DFT results

| Crystal | Symmetry | Case | Theory | Remark | Result |
|---|---|---|---|---|---|
| monoclinic ZrO2 | P21/c | Ru on Zr's site, charge 0, spin 1, about C1 symmetry, nucleus: Zr with 7 O at 2.05 to 2.26 Å, 3.17 Å from the atom with the most spin | DFT-HSE06 | not checked against measurements | C_Q(⁹¹Zr) -22.4 MHz; asymmetry parameter of the electric-field-gradient (EFG) tensor 0.70 |
| ordered Hf0.5Zr0.5O2 | Pc | Y_Zr-V_O complex, polar orthorhombic phase, Hf and Zr in alternate (001) planes, charge +2, spin 1/2, on the O site with 1 Hf and 2 Zr at a mean 2.11 Å, about C1 symmetry, nucleus: Zr with 7 O at 2.02 to 2.27 Å, 3.07 Å from the atom with the most spin | r2SCAN on HSE06 geometries | - | C_Q(⁹¹Zr) -20.8 MHz; spin-up minus spin-down electron count in the atom's Voronoi cell -0.007 electrons |